DFT results

(100)-oriented HfZrO₄ surface (Pmmn, No. 59), 7.1 Å thick film; DFT (LDA); surface energy per unit area: 1.41 J m-2
Hf4P2Se3SCl2, sheet; r2SCAN+rVV10 (remark: doubtful: it includes the strain energy of another functional's geometry); alloy formation energy referenced to the corresponding Hf₂PS₂Cl and Hf₂PSe₂Cl sheets: 2.684 meV/atom